First-principles data

When GaN in the wurtzite structure ((0001) epitaxial film, in-plane biaxial strain +3%) is calculated with LDA (remark: not checked against measurements), the unit-cell edge length a is 3.247 angstrom and the c-axis lattice constant is 5.066 angstrom.
When gaseous [GaI3]2 (name: gallium triiodide dimer) is calculated with ωB97M-V//ωB97X-D3(BJ), the I 5p weight in the excess-electron MO of the rearranged anion is 61 %, the Ga 4p weight in the excess-electron MO of the rearranged anion is 21 %, the Ga 4s weight in the excess-electron MO of the rearranged anion is 10 %, the excess-electron orbital weight outside the occupied shells of the isolated atoms (rearranged anion) is 8 % and the spatial extent (rms radius) of the excess-electron orbital in the anion at its rearranged geometry is 2.8 angstrom.
We ran ωB97M-V//ωB97X-D3(BJ) on the gas-phase dissociation Sn(SiMe3)Cl3⁻ → Sn(SiMe3)Cl2 + Cl⁻ (remark: not checked against measurements) and found that its dissociation energy D_0 is 1.72 eV.
We ran HSE06 on interstitial H near the interface of Hf0.5Zr0.5O2/SiO2 on Si(001) (1.5 Å into the amorphous Hf0.5Zr0.5O2 from interface 3, the second interface of SiO2 with Hf0.5Zr0.5O2, bonded to 1 O at charge +1, bonded to 1 Hf at charge -1) (remark: one site in one model) and found that its net spin moment, q = -1 is 0.00 Bohr magnetons, its nearest-neighbor distance of the H atom, to Hf, charge state -1 is 1.816 angstrom and its net atomic charge on the H atom from IAO population analysis, charge state -1 is -0.29 e.
We ran vdW-DF2 on BCl3/TiN(111) (Ti-terminated, clean) (coverage 1.08 per nm², reacted: split into BCl (on Ti) and 2 × Cl (on Ti), 2 B-Cl bonds opened) (remark: the same calculation in r2SCAN+rVV10 missed its lab check; other products may be lower) and found that its energy of reactive adsorption from the gas phase, negative for exothermic adsorption is -5.63 eV.
When silicon-site manganese in β-trisilicon tetranitride in P63/m (most stable configuration of each charge state) is calculated with DD-r2SCAN (remark: not checked against measurements), the (-1/-2) CTL above the VBM is 3.34 eV, the d(ET − EV)/dp, -1/-2 level is 26 meV/GPa and the pressure coefficient of the (-1/-2) transition level relative to the conduction band, as depth below the CBM is -12 meV/GPa.
We ran r2SCAN on HSE06 geometries on the oxygen vacancy neighboring a hydrogen interstitial in sapphire (aluminum(III) oxide) (charge 0, spin 1/2, about C1 symmetry, nucleus: Al with 1 H at 1.81 Å and 5 O at 1.85 to 2.04 Å, 3.6 Å from the atom with the most spin) (remark: this charge is never the stable one) and found that its ²⁷Al quadrupolar coupling constant is 4.06 MHz and its integrated spin magnetization in the atom's Voronoi volume is 0.012 electrons.
We ran PBE0-D3(BJ) on gaseous [NbMe5]2 and found that its shortest Nb-C bond in the coordination sphere of the central atom is 2.142 angstrom, its maximum Nb-C distance between the central atom and its ligands is 2.163 angstrom, its central Nb atomic charge from intrinsic atomic orbitals is 1.46 e, its QTAIM charge on the central Nb is 2.15 e and its intramolecular distance between the two central atoms is 5.711 angstrom.
We ran r2SCAN+rVV10 on non-polar orthorhombic (Pbcn) HfO2 with Sn on 18.8% of the cation sites (stress-free, one quasi-random Hf26Sn6O64 cell) (remark: not checked against measurements) and found that its pseudocubic short-axis length is 4.880 angstrom, its second-longest pseudocubic lattice parameter is 5.202 angstrom and its longest pseudocubic lattice constant is 5.709 angstrom.
We ran rev-vdW-DF2 on Zn on Ge's site in free-standing monolayer GeSe (puckered) (remark: a lower bound, as the guest's own compounds aren't counted; not checked against measurements) and found that its E^f[D^0] at the Ge-rich limit, with hcp Zn as the Zn reservoir is -0.34 eV and its E^f[D^0] at the Se-rich limit, with hcp Zn as the Zn reservoir is -0.64 eV.
We ran B3LYP-D4/C-PCM with no outer waters on aqueous [La(C2H4NO2)(H2O)8]²⁺ (tricapped trigonal prismatic, singlet, ligand bound by 1 carboxyl O; ligand, in any protonation state: glycinate) and found that its O–H bond length of the H with the most positive partial charge is 0.970 angstrom, its ZPE is 680.8 kJ mol⁻¹ and its number of atoms directly bonded to the lanthanum atom is 9.
We ran r2SCAN-D4/SMD//B3LYP-D4 on the aqueous cleavage of the Ge-Ge bond of GeH2(OH)-GeH3 (a cluster model of germanium) by F⁻ (3 further explicit waters, etchant at 1 mol/L, associative path) (remark: this method missed its lab check; the change with temperature is unreliable; ωB97M-V's barriers for Ge and SiGe are far above those from measured etch rates) and found that its log10 of the per-bond transition state theory rate in s⁻¹ at 80 °C in 1 M etchant is -5.0.
We ran rev-vdW-DF2 on arsenic atom replacing sulfur in a free-standing 2H-MoS2 monolayer (remark: such values missed their lab check) and found that its (+1/0) CTL above the VBM is -0.26 eV, its (+1/0) CTL below the CBM is 1.99 eV, its (+1/0) charge transition level relative to the vacuum level is -6.42 eV, its (0/-1) CTL above the VBM is 0.53 eV, its (0/-1) CTL below the CBM is 1.20 eV and its (0/-1) charge transition level relative to the vacuum level is -5.63 eV.
When the reaction MoO(OH)* → Mo(OH)* + O* on Mo/N-terminated β-Mo2N(001) is calculated with rev-vdW-DF2 (remark: this method puts whole depositions too far uphill), the reaction energy with each species adsorbed separately is 1.43 eV.
When an O atom (bonded to 3 In and 1 Zn at 1.99 to 2.23 Å) in amorphous In-Ga-Zn oxide (In:Ga:Zn = 10:1:1) (defect-free, quenched sample 4) is calculated with HSE06 on r2SCAN geometries (remark: such values missed their lab check; a learned potential made the glass), the C_Q (e²qQ/h) of ¹⁷O is -2.96 MHz.
We ran RPBE + dilute-defect thermodynamics on Al3Zr4 in P6/mmm (0.2 at% Zr above stoichiometry) (remark: the same calculation in r2SCAN missed its lab check on diffusion in compounds; a lower path may exist) and found that its effective Ea of diffusion by the Zr vacancy mechanism at 300 °C, basal plane, sum of formation and migration energies is 5.38 eV, its effective activation energy for Al interstitial-mediated diffusion in the basal plane at 300 °C (formation + migration) is 4.98 eV and its effective activation energy for Zr interstitial-mediated diffusion in the basal plane at 300 °C (formation + migration) is 4.42 eV.